Computed values

Task: estimate the HSE06 ΔSCF on r2SCAN+rVV10 geometries result for a Ge atom (bonded to 2 H, and to O of the surface) of intact adsorbed GeH2 on (101) face of alpha-cristobalite SiO2 carrying 4.9 hydroxyls per square nanometre as single silanols (surface concentration Γ = 0.61 nm⁻²) (remark: not checked against measurements; a 3p hole stands in for the 3d one; at best metastable, as a reacted form is lower).
Answer: Ge 3d5/2 chemical shift referenced to the germanium atom bonded to 2 H in the free GeH2 molecule -1.72 eV